DFT results

Formula & Case & Theory & Remark & Result \\
\hline
SiH3 adsorbed on Ir(111) & - & optB88-vdW//rev-vdW-DF2 & the same calculation in rev-vdW-DF2 missed its lab check; some starts fell apart, so it may be short-lived & formation energy (against SiH4(g) and H2(g)) -1.11 eV \\
α-cristobalite SiO$_{2}$(101) with OSiMe3 and OH coverages of 2.4 and 2.4 nm⁻² & C atom (in C3H9Si; bonded to 3 H and Si; one of 3 alike) of the adsorbed product of the step O-H* + SiMe3(NMe2) → O-SiMe3* + HNMe2, adsorbate coverage of 0.61 per nm² & HSE06 ΔSCF on r2SCAN+rVV10 geometries & its lab check passed, but had no case like this; one of several forms of this termination; the product may have lower forms & core-level C 1s binding energy (from the vacuum level of the adsorbate-free surface, calibrated to one measured line) 288.84 eV \\
Al$_{2}$O$_{3}$ (amorphous, 7.2 surface OH per nm²) & surface O atom (bonded to 2 Al; 4.9 Å below the adsorbate-free surface's top heavy atom) beside reacted Hf(NEtMe)4 (turned into C12H33HfN4 (with H from the slab, on O)), adsorbate coverage of 0.45 per nm² & r2SCAN on r2SCAN+rVV10 geometries & one small patch, and a learned potential made the glass; the surface is metastable, as it has a lower form; other products may be lower & Bader charge of O (ground state) -1.64 e; Bader charge of O (with the core hole, counting its charge) -0.91 e \\
scandium-doped wurtzite GaN (41.7% of cation sites) & (0001)-oriented film at -2% biaxial strain, single Ga$_{28}$Sc$_{20}$N$_{48}$ special quasirandom structure & r2SCAN+rVV10 & this method missed its lab check & optical permittivity perpendicular to c 5.77; optical permittivity along c 5.96 \\